Within r2SCAN+rVV10, the (110) surface of Tm2Hg in Pnma is found to have a γ_surf of 1.6 J m-2.

PrAuTe2 in Pbcm, no. 57 was studied in r2SCAN+rVV10, where its formation energy from the elements equals -1.1 eV atom⁻¹.

Within r2SCAN+rVV10, Pb2EuI6 in P-31m, no. 162 (remark: the magnetic order is undecided) is found to have a magnetization M of 0.8 Bohr magnetons per atom.

Within vdW-DF-cx, Ca3CuON2 in P4/mmm, no. 123 is found to have a mass density of 3.70 g/cm³, an energy relative to competing phases of 22 meV atom⁻¹ and a density of states at the Fermi level of 0.54 per eV per atom.